Computed values

monoclinic HfO2 in P2_1/c, no. 14, Ti substituting for Hf, overall spin moment 0 μB when the defect charge is 0, 1 μB when it is -1 by DD-r²SCAN → acceptor level (-1/0) above Ev 4.05 eV, acceptor level (-1/0) below Ec 2.53 eV